tetragonal YAlSi (I41md) by GGA-PBEsol => density of states within about 0.4 eV of the Fermi level 0.214 states/eV per atom
hexagonal BaHf3N4 (P63/mmc), Zr replacing Hf (site 2 of 2), sublattice concentration 1/18 by r²SCAN => substitution energy 0.01 eV